Simulation summary

Task: estimate the GGA-PBEsol result for the (100) surface of HgP2 (Pna21) (4.9 Å film).
Answer: γ<sub>surf</sub> 0.4 J/m2

Q: What does GGA-PBEsol give for the (11-20) surface of MnFePdNi (P3m1) (3.8 Å film)?
A: The γ<sub>surf</sub> is 2.4 J/m2.

Q: What does r2SCAN+SOC give for the (100) surface of KAuBr3 (C2/m) (21.5 Å film) (remark: doubtful: it includes the strain energy of another functional's geometry)?
A: The γ<sub>surf</sub> is 0.2 J/m2.

Q: What does PBEsol+D3(BJ) give for a (010)-oriented monoclinic Be2 Te3 Zn1 surface (Cc, #9) (18.3 Å slab) (remark: doubtful: it includes the strain energy of another functional's geometry)?
A: The γ<sub>surf</sub> is 0.7 J/m2.